DFT results

* GaAlAs2 (P-4m2) with Be on 3.12% of the Ga sites (3.4×10²⁰ cm⁻³), ordered alloy, periodic array of neutral dopants, at the undoped r2SCAN lattice, no spin-orbit coupling: LAK on r²SCAN geometries (remark: not checked against measurements) Fermi-surface band velocity as a fraction of the undoped band's, corrected for folding by the dopant superlattice 0.99, Bloch spectral weight of the unfolded band at the Fermi level EF 98 %, relative Be weight in the band's Fermi-surface states 0.6 %, projection of the pristine host band onto the atom the dopant replaces, at the Fermi surface 0.5 %
* cubic In2O3 (space group Ia-3) in which Lu replaces 1.56% of the In atoms (4.8×10²⁰ cm⁻³), charge-neutral periodic doping, site bonded to 6 oxygen atoms, cell fixed to the undoped r2SCAN lattice, dopant site symmetry 2, no spin-orbit interaction: TASK on r²SCAN geometries (remark: not checked against measurements; another form is close in energy, and other methods may prefer it) CB velocity ratio (doped/undoped, corrected for zone folding, at the EF expected for 1 e⁻ per dopant) 0.99, conduction-band unfolding weight at the nominal Fermi energy for one electron per impurity 99 %, projection of the conduction band onto Lu atoms at the Fermi energy for one electron per dopant atom 0.3 %, replaced-atom character of the undoped conduction band at the energy corresponding to a filling of one electron per dopant 0.9 %
* Hf-substituted R3m InGaZnO4 (In-site fraction 4%, dopant density 4.9×10²⁰ cm⁻³), Ga–Zn layer-segregated crystal, periodically repeated neutral dopant, fixed undoped r2SCAN cell, 3m-symmetric site, no spin–orbit coupling: TASK on r²SCAN geometries (remark: not checked against measurements; another form is close in energy, and other methods may prefer it) Fermi-surface band velocity as a fraction of the undoped band's, corrected for folding by the dopant superlattice 0.99, Bloch spectral weight of the unfolded band at the Fermi level EF 99 %, relative Hf weight in the band's Fermi-surface states 0.4 %, projection of the pristine host band onto the atom the dopant replaces, at the Fermi surface 1.1 %
* wurtzite CdSe (P63mc) with Cl on 6.25% of the Se sites (1.1×10²¹ cm⁻³), periodic array of neutral dopants, at the undoped r2SCAN+rVV10 lattice, no spin-orbit coupling: HSE06 on r²SCAN geometries (remark: not checked against measurements) Fermi-surface band velocity as a fraction of the undoped band's, corrected for folding by the dopant superlattice 1.01, Bloch spectral weight of the unfolded band at the Fermi level EF 90 %, relative Cl weight in the band's Fermi-surface states 4.9 %, projection of the pristine host band onto the atom the dopant replaces, at the Fermi surface 3.4 %
* Zn2SnO4 (P4122) doped to 1.5×10²¹ cm⁻³ with Al on the Zn sublattice (6.25% of sites), charge-neutral periodic doping, site bonded to 6 oxygen atoms, cell fixed to the undoped r2SCAN lattice, dopant site symmetry 2, no spin-orbit interaction: LAK on r²SCAN geometries (remark: not checked against measurements) Fermi-surface band velocity as a fraction of the undoped band's, corrected for folding by the dopant superlattice 0.98, Bloch spectral weight of the unfolded band at the Fermi level EF 99 %, relative Al weight in the band's Fermi-surface states 0.6 %, projection of the pristine host band onto the atom the dopant replaces, at the Fermi surface 1.1 %
* anatase TiO2 (I41/amd) with Sn on 6.25% of the Ti sites (1.8×10²¹ cm⁻³), periodic array of neutral dopants, at the undoped r2SCAN lattice, no spin-orbit coupling: TASK on r²SCAN geometries (remark: not checked against measurements) CB velocity ratio (doped/undoped, corrected for zone folding, at the EF expected for 1 e⁻ per dopant) 1.02, conduction-band unfolding weight at the nominal Fermi energy for one electron per impurity 86 %, projection of the conduction band onto Sn atoms at the Fermi energy for one electron per dopant atom 0.0 %, replaced-atom character of the undoped conduction band at the energy corresponding to a filling of one electron per dopant 6.0 %
* InN (hexagonal, P63mc) with 6.25% Sn occupancy on the In site (2.0×10²¹ cm⁻³), periodic dopants in charge state q = 0, undoped lattice parameters from r2SCAN, w/o SOC: LAK on r²SCAN geometries (remark: not checked against measurements) Fermi-surface band velocity as a fraction of the undoped band's, corrected for folding by the dopant superlattice 1, Bloch spectral weight of the unfolded band at the Fermi level EF 96 %, relative Sn weight in the band's Fermi-surface states 4.2 %, projection of the pristine host band onto the atom the dopant replaces, at the Fermi surface 2.6 %
* Sn_In-substituted γ-InSe (R3m) at an Sn fraction of 3.12% on the In site, 5.3×10²⁰ cm⁻³, bulk layered crystal, periodic array of neutral dopants, site beside 3 Se and 1 In (in its layer's upper half, along z), at the undoped r2SCAN+rVV10 lattice, site symmetry m, no spin-orbit coupling: TASK on r²SCAN+rVV10 geometries (remark: not checked against measurements; another form is close in energy, and other methods may prefer it) CB velocity ratio (doped/undoped, corrected for zone folding, at the EF expected for 1 e⁻ per dopant) 0.96, conduction-band unfolding weight at the nominal Fermi energy for one electron per impurity 95 %, projection of the conduction band onto Sn atoms at the Fermi energy for one electron per dopant atom 4.3 %, replaced-atom character of the undoped conduction band at the energy corresponding to a filling of one electron per dopant 1.3 %
* As-doped β-Ga2O3 (C2/m, 4.17% of Ga sites substituted, 1.6×10²¹ cm⁻³), dopants: neutral and periodic, site neighbors: 6 O, lattice: undoped r2SCAN, site symmetry: m, SOC: off: LAK on r²SCAN geometries (remark: not checked against measurements; another form is close in energy, and other methods may prefer it) CB velocity ratio (doped/undoped, corrected for zone folding, at the EF expected for 1 e⁻ per dopant) 0.95, conduction-band unfolding weight at the nominal Fermi energy for one electron per impurity 88 %, projection of the conduction band onto As atoms at the Fermi energy for one electron per dopant atom 2.0 %, replaced-atom character of the undoped conduction band at the energy corresponding to a filling of one electron per dopant 2.1 %
* ZnO (space group P63mc) with 1.39% Br occupancy of the O sites (5.9×10²⁰ Br atoms per cm³), periodic dopants in charge state q = 0, undoped lattice parameters from r2SCAN, w/o SOC: DFT-r2SCAN (remark: not checked against measurements) Fermi-surface band velocity as a fraction of the undoped band's, corrected for folding by the dopant superlattice 1, Bloch spectral weight of the unfolded band at the Fermi level EF 98 %, relative Br weight in the band's Fermi-surface states 0.6 %, projection of the pristine host band onto the atom the dopant replaces, at the Fermi surface 0.8 %
* crystalline BP (F-43m) containing 3.12 Mg_B impurities per hundred B sites (1.3×10²¹ cm⁻³), periodic dopants in charge state q = 0, undoped lattice parameters from r2SCAN, w/o SOC: HSE06 on r²SCAN geometries (remark: not checked against measurements; its carriers are neither clearly free nor bound) band velocity relative to the undoped band's, corrected for the dopant array's band folding, valence band, at the level one hole per dopant would reach 0.83, spectral weight remaining in the unfolded VB where the Fermi level would lie for one hole per dopant 52 %, Mg-projected weight of the valence band at the energy reached by one hole per dopant 3.4 %, percentage of valence-band character on the replaced atom in the pristine host at the Fermi energy set by one hole per dopant 1.4 %
* Ge (Fd-3m) doped with 0.781 at.% substitutional Zn (3.4×10²⁰ cm⁻³), periodic dopants in charge state q = 0, undoped lattice parameters from r2SCAN, w/o SOC, CB edge taken as Ec(L): LAK on r²SCAN geometries (remark: not checked against measurements; the mass is rough, as the band is strongly mixed) Fermi-surface band velocity as a fraction of the undoped band's, corrected for folding by the dopant superlattice 0.93
* Zn2SnO4 (P4122) with F on 1.56% of the O sites (7.7×10²⁰ cm⁻³), periodic array of neutral dopants, site beside 3 Zn and 1 Sn, at the undoped r2SCAN lattice, site symmetry 1, no spin-orbit coupling: TASK on r²SCAN geometries (remark: not checked against measurements; another form is close in energy, and other methods may prefer it) Fermi-surface band velocity as a fraction of the undoped band's, corrected for folding by the dopant superlattice 0.99, Bloch spectral weight of the unfolded band at the Fermi level EF 98 %, relative F weight in the band's Fermi-surface states 0.7 %, projection of the pristine host band onto the atom the dopant replaces, at the Fermi surface 0.8 %
* Zn2SnO4 (P4122) with Cl/(Cl+O) = 1.56% (7.7×10²⁰ cm⁻³), periodic array of neutral dopants, site beside 3 Zn and 1 Sn, at the undoped r2SCAN lattice, no spin-orbit coupling: LAK on r²SCAN geometries (remark: not checked against measurements) Fermi-surface band velocity as a fraction of the undoped band's, corrected for folding by the dopant superlattice 0.99, Bloch spectral weight of the unfolded band at the Fermi level EF 98 %, relative Cl weight in the band's Fermi-surface states 0.9 %, projection of the pristine host band onto the atom the dopant replaces, at the Fermi surface 0.8 %
* S-doped InAlP2 (P4̅m2), 3.12% S_P, 6.8×10²⁰ cm⁻³, long-range-ordered alloy, regularly spaced neutral dopants, constrained to the pristine r2SCAN cell, no SO coupling: TASK on r²SCAN geometries (remark: not checked against measurements; the band is ill-defined at some k-points) Fermi-surface band velocity as a fraction of the undoped band's, corrected for folding by the dopant superlattice 1.03, Bloch spectral weight of the unfolded band at the Fermi level EF 89 %, relative S weight in the band's Fermi-surface states 3.7 %, projection of the pristine host band onto the atom the dopant replaces, at the Fermi surface 1.3 %
* crystalline AlAs (F-43m) containing 6.25 Si_As impurities per hundred As sites (1.4×10²¹ cm⁻³), periodic dopants in charge state q = 0, undoped lattice parameters from r2SCAN, w/o SOC: LAK on r²SCAN geometries (remark: not checked against measurements; the mass is rough, as the band is strongly mixed) Fermi-surface band velocity as a fraction of the undoped band's, corrected for folding by the dopant superlattice 1.02